Simulation summary

## ZnInGaO4 (R3m), P_O center, 3a site, 3-fold coordinated by Ga, average neighbour distance 1.91 Å, at the chemical potentials giving the lowest formation energy, μ_P = -1.35 eV and μ_O = -3.07 eV referenced to the elements
r2SCAN with HSE06 band edges results
remark: a lower state may be missing; not checked against measurements
defect formation energy of the +1 charge state for EF at the valence band edge: 1.34 eV
defect formation energy of the -1 charge state for EF at the valence band edge: 7.26 eV

## ordered Ga0.125Al0.875N (Cm), Fe_Ga center, alloy with ordered site occupancies, growth conditions best suited to forming the defect, μ_Fe − μ_Fe(elemental) = -0.09 eV, μ_Ga − μ_Ga(elemental) = -0.27 eV
r2SCAN with HSE06 band edges results
remark: the defect may not keep this charge in a larger cell; an unsure finite-size correction; not checked against measurements
defect formation energy of the +3 charge state for EF at the valence band edge: 0.38 eV

## cubic perovskite SrTiO3, Ni_Sr center, dopant-favourable growth limit, (Δμ_Ni, Δμ_Sr) = (-1.31, -6.09) eV with respect to the elements
r2SCAN with HSE06 band edges results
remark: not checked against measurements
defect formation energy of the +2 charge state for EF at the valence band edge: -0.66 eV
defect formation energy of the +1 charge state for EF at the valence band edge: 0.00 eV
defect formation energy of the 0 charge state for EF at the valence band edge: 1.60 eV
defect formation energy of the -1 charge state for EF at the valence band edge: 4.42 eV
defect formation energy of the -2 charge state for EF at the valence band edge: 8.10 eV
formation energy ΔEf with the Fermi level at the center of the bandgap: 1.60 eV

## cubic Y2O3, B_O center, atoms exchanged with reservoirs of the pure elements
HSE06 results
remark: an unsure finite-size correction; not checked against measurements
defect formation energy of the +5 charge state for EF at the valence band edge: -8.37 eV